Simulation summary

When Al3As2Sb(010) surface in Imm2 (18.8 Å thick film) is calculated with PW91, the E_vac − E_CBM is 4.28 eV.
We ran PBEsol on wurtzite MgO(11-20) surface in P63mc (6.6 Å thick film) and found that its E_vac − E_CBM is 2.56 eV. Experiment gives MgO (rocksalt, Fm-3m) an electron affinity of 0.85 eV (300 K).
We ran PBE on ZnSnO3(001) surface in C2/m (22.9 Å thick film) and found that its E_vac − E_CBM is 6.09 eV.
When a two-dimensional structure of δ-GaSe (thickness of 3 layers) is calculated with HSE06, the E_vac − E_CBM is 3.65 eV. Experimentally, GaSe (phase not stated) has an electron affinity of 3.35 eV.
When a sheet of VCrP2Se8 in C2 (2 layers) is calculated with HSE06 (remark: doubtful: this k-mesh is coarse for a metal), the E_vac − E_CBM is 4.64 eV.
We ran PBEsol on HgZnTe2(11-20) surface in P3m1 (9.0 Å thick film) and found that its E_vac − E_CBM is 4.09 eV.
When rock-salt LiCl(110) surface in Fm-3m (10.7 Å thick film) is calculated with PBEsol, the E_vac − E_CBM is 1.52 eV.
We ran optB88-vdW on MgHg3ZnTe5(100) surface in Imm2 (9.1 Å thick film) and found that its E_vac − E_CBM is 4.03 eV.
We ran PBEsol on SrBiO2I(100) surface in Cmcm (8.8 Å thick film) and found that its E_vac − E_CBM is 4.52 eV.
We ran rev-vdW-DF2 on the (010) surface of Ba2LaSbO6 in C2/m (6.1 Å film) and found that its E_vac − E_CBM is 3.14 eV.
We ran r2SCAN on PbSiGe2(11-20) surface in P3m1 (8.3 Å thick film) and found that its E_vac − E_CBM is 4.45 eV.
When rutile SnO2(100) surface (7.2 Å thick film) is calculated with PBEsol, the E_vac − E_CBM is 6.32 eV. Experimentally, SnO2 (P42/mnm) has an electron affinity of 4.45 eV.
When a two-dimensional structure of Hg2Sb2Se5S is calculated with PBE (remark: doubtful), the E_vac − E_CBM is 4.83 eV.
When the (100) surface of NaTaO3 in Cmcm (7.2 Å film) is calculated with PBE, the E_vac − E_CBM is 3.48 eV.
We ran PBEsol+D3(BJ) on the (100) surface of stishovite (SiO2) in P42/mnm (4.2 Å film) and found that its E_vac − E_CBM is 4.17 eV. Experiment gives SiO2 (amorphous) an electron affinity of 0.9 eV (300 K, approximate).
When Cd2HgSeTe2(010) surface in Imm2 (6.9 Å thick film) is calculated with r2SCAN, the E_vac − E_CBM is 4.08 eV.
We ran PBEsol on vacancy-ordered double perovskite Cs2HfCl6(111) surface (11.9 Å thick film) and found that its E_vac − E_CBM is 2.64 eV.
When a two-dimensional structure of Sb2Te3 in R-3m (thickness of 2 layers) is calculated with LDA, the E_vac − E_CBM is 4.36 eV.
We ran PBE on the (110) surface of SnSiO4 in I41/amd (4.6 Å film) and found that its E_vac − E_CBM is 6.09 eV.
We ran r2SCAN on a (110) film of SrTe (about 9 Å thick) and found that its E_vac − E_CBM is 2.34 eV.
When neutral V(Se) in a sheet of Al2SeS (36-atom simulation cell) is calculated with HSE03 (remark: doubtful), the E_vac − E_CBM is 4.20 eV.
When the (001) surface of Sc3Ga2N5 in C2/m (14.8 Å film) is calculated with PBEsol, the E_vac − E_CBM is 4.24 eV.
We ran HSE06@PBE on a two-dimensional structure of CdGeI4 in Pm (thickness of 2 layers) and found that its E_vac − E_CBM is 3.65 eV.
We ran PBEsol on Ga5NP3As(100) surface in Imm2 (7.5 Å thick film) and found that its E_vac − E_CBM is 4.51 eV.
We ran AM05 on α-CuInSe2(110) surface (6.2 Å thick film) and found that its E_vac − E_CBM is 4.25 eV. As measured, CuInSe2 (chalcopyrite, I-42d) has an electron affinity of 4.58 eV (300 K).
We ran PBE+D3(BJ) on a two-dimensional structure of Bi4SSe5 in C2/m (thickness of 2 layers) and found that its E_vac − E_CBM is 5.08 eV.
When Li2FCl(11-20) surface in P3m1 (10.7 Å thick film) is calculated with r2SCAN, the E_vac − E_CBM is 1.31 eV.
We ran PBEsol on the (001) surface of clausthalite (PbSe) (9.2 Å thick film) and found that its E_vac − E_CBM is 3.77 eV. Experimentally, PbSe (Fm-3m) has an electron affinity of 4.2 eV.
We ran r2SCAN on the (0001) surface of ScInO3 in R-3 (4.8 Å film) and found that its E_vac − E_CBM is 2.95 eV.
We ran PBE on the (001) surface of wolframite-type ScTaO4 in P2/c (5.2 Å film) and found that its E_vac − E_CBM is 3.85 eV.
When a two-dimensional structure of InGaSeTe in R3m (1L) is calculated with PBE+D3(BJ) (remark: doubtful), the E_vac − E_CBM is 4.65 eV.
We ran optB88-vdW on a two-dimensional structure of HfZrSe4 in P21/m (thickness of 2 layers) and found that its E_vac − E_CBM is 5.37 eV.